Simulation summary

| Compound | Symmetry | Functional | Work function [eV] |
|---|---|---|---|
| HfZr4O(1 0 -1) surface | C2/c, #15 | r²SCAN | 3.4 |